Crystal	Symmetry	Case	Theory	Remark	Result
dissociation of adsorbed CHCCHCO into CCCHCO* and H* on Si-terminated CoSi2(111)	-	-	rev-vdW-DF2	this method missed its lab check	E_a from the adsorbed reactant 1.46 eV; energy of the activated complex relative to the reactant in the gas phase -1.70 eV
near-interface Si dangling-bond defect backed by one Si and two O in SiO2 on Si(111)	-	1.4 Å into the amorphous SiO2 from interface 1, total charge 0, reaction: Si• + NH3 → Si-NH2 + H	RPBE	one path at one site in one model; the released atom ends up bonded, not free; an end point may not be fully relaxed; not checked against measurements	initial-state energy relative to the isolated neutral dangling bond and gas-phase NH3 0.70 eV
borophosphosilicate glass with three B and two P to 14 Si (modelled as Si28B6P4O75)	-	one NO molecule, at one cell's bottleneck, in a ring of 5 Si, 1 B, 1 P and 7 O atoms, centred 1.95 Å from the nearest atom of the undisturbed glass, closest contact N to O 2.36 Å	rev-vdW-DF2 on r²SCAN+rVV10 geometries	not checked against measurements; the glass is a bond-switching model; the search can miss sites where the gas takes an electron or reacts	permeation activation energy E_P (maximum along the most favorable pathway through the glass, measured from the free gas) 0.60 eV; diffusion activation energy E_D (maximum along the most favourable pathway through the glass, measured from the most stable site) 0.90 eV
amorphous AlOF	-	reaction Al(NH3)2* + 3 F* → Al vacancy + AlF3(NH3)2(g) at a top Al atom (originally bonded to 4 F and 2 O), in a rebuilt form of the surface, 1.39 nm² cell	RPBE//r²SCAN+rVV10	not checked against measurements; a state may be metastable; one site of one small amorphous model	ΔE_des of the etch product 0.83 eV
In-Ga-Zn oxide (amorphous, 1:1:4 metal atomic ratio)	-	In atom (with a share of the trapped electrons; neighbours O at 2.08, 2.12 and 2.15 Å; nearest metal In at 2.77 Å; 4.23 Å from the defect) at interstitial H (charge -1; as a hydroxyl; nearest metals Ga at 2.5 Å, Zn at 2.7 Å, In at 2.8 Å, Ga at 3.4 Å and Zn at 3.6 Å)	LAK ΔSCF on r²SCAN geometries	not checked against measurements; a learned potential made the glass; metals trap two of the electrons, and in HSE06 such forms are almost never as stable as charge +1; includes a lasting rearrangement of the glass; without the cell's charged background, about 0.2 eV higher per unit of positive charge	In 3d binding energy relative to the average for indium in the defect-free film -0.51 eV
gaseous TaH3Cp2	-	10 Pa in 100 Pa of N2	unimolecular rate theory on ωB97M(2)//PBE0-D3(BJ)	the same calculation in ωB97M-V missed its lab check on main-group rates; the fastest channel needs a change of spin, so may be far slower	log10(k_max / s⁻¹) for total one-step unimolecular decomposition at 100 °C, with k_max an upper bound -1.7; log10(k_max / s⁻¹) for total one-step unimolecular decomposition at 200 °C, with k_max an upper bound 2.4; log10(k_max / s⁻¹) for total one-step unimolecular decomposition at 300 °C, with k_max an upper bound 5.0; log10(k_max / s⁻¹) for total one-step unimolecular decomposition at 400 °C, with k_max an upper bound 6.2; lower bound on the temperature at which the total one-step unimolecular decomposition rate reaches 0.01 s⁻¹ 95 °C
amorphous In-Ga-Zn oxide (In:Ga:Zn = 3:1:1)	-	O atom (neighbours Zn at 1.93 Å (which has 4 O), Zn at 1.94 Å (4 O), Zn at 1.96 Å (4 O), In at 2.09 Å (5 O); 2.98 Å from the defect) at an O vacancy (charge +2; the missing O was bonded to 2 In and 2 Zn; nearest metals Zn at 2.2 Å, Zn at 2.7 Å, In at 2.9 Å, Ga at 3.1 Å and Ga at 3.1 Å), 1 eV broadening, energy scale calibrated to ZnO's measured peak	r²SCAN with half a core hole	such values missed their lab check; a learned potential made the glass	onset energy of the oxygen K-edge NEXAFS spectrum at the 0.25 Mb level 531.97 eV; centroid energy of the O K-edge absorption spectrum between 528 and 548 eV 539.02 eV; O K-edge NEXAFS peak position (1st of 2) 535.7 eV; O K-edge XAS peak position (peak 2 of 2) 542.0 eV
HCl on the pristine bixbyite In2O3 (111) surface	-	coverage 0.56 per nm², intact	RPBE-D3//r²SCAN+rVV10	not checked against measurements; at best metastable, as a reacted form is lower in r2SCAN+rVV10	E_slab+ads − E_slab − E_ads,free -0.29 eV
Si_Al at the 180° domain wall parallel to (21-30) in hexagonal wurtzite AlN	-	an IDB* with a kink every 2½ cells, whose step moves those kinks, charge +1, one defect per 123 Å² of wall	r²SCAN+rVV10	-	d_min(Si) at the lowest-energy domain-wall site 1.76 Å; Si Bader charge at the energetically favored wall site 3.16 e; d_min(Si) in the preferred domain 1.77 Å; QTAIM (Bader) net charge of Si in its favored domain 3.15 e
SiH3CH3(a) → SiH2CH3(a) + H(a) on the Si-terminated (111) face of TiSi2, Strukturbericht C54	-	-	rev-vdW-DF2	not checked against measurements	reaction energy with each species adsorbed separately -0.37 eV
α-cristobalite SiO2(101) with 4.9 single silanols per nm²	-	reaction Ge-O-H* + Hf(NMe2)4 → Ge-O-Hf(NMe2)3* + HNMe2 (next cycle's ligand exchange; following O-H* + GeCl4 → O-GeCl3* + HCl and then O-GeCl3* + H2O → O-GeCl2(OH)* + HCl and then O-GeCl2(OH)* + H2O → O-GeCl(OH)2* + HCl and then O-GeCl(OH)2* + H2O → O-Ge(OH)3* + HCl; the grafted Ge is bonded to one O of the surface), 1.63 nm² cell	r²SCAN+rVV10	not checked against measurements; other bonds change too	reaction energy from separated reactants to separated products -1.34 eV
gas-phase dissociation Mo(NtBu)2H2 → Mo(NtBu)H2 + NtBu	-	-	ωB97M-V//ωB97X-D3(BJ)	not checked against measurements; the double hybrid and the other functionals disagree	BDE(0 K) 4.88 eV
t-phase Hf0.5Zr0.5O2 (space group P42/nmc) with 3.12 cation% Lu and 3.12 cation% Ta	-	stress-free, one quasi-random Hf15Zr15LuTaO64 cell	HSE06 on r²SCAN+rVV10 geometries	not checked against measurements	theoretical band-gap energy (counting any defect levels) 5.56 eV
diamond-cubic Ge	Fd-3m	Rh on Ge's site, at the measured lattice, charge +1, atom: Rh with 4 Ge at 2.37 to 2.38 Å, part of the defect	r2SCAN	-	ground-state q_Bader(Rh) -0.49 e
gas-phase dissociative ionization e⁻ + Ta(NEt)H3 → TaH3⁺ + NEt + 2 e⁻	-	-	PBE0-D3(BJ)//ωB97X-D3(BJ)	not checked against measurements	thermochemical onset at 0 K 14.20 eV
interstitial fluorine just below the aluminum-terminated (001) surface of θ-phase CuAl2	-	the most weakly bound atom of an adsorbed layer of 9.6 F atoms/nm² (7 per cell), with the others left on the surface, most stable site 2.15 to 5 Å deep	RPBE on rescaled rev-vdW-DF2 geometries	the same calculation in rev-vdW-DF2 missed its lab check on pure metals; the layer reconstructs the surface, and other reconstructions may be lower	E − E(F on surface) 1.33 eV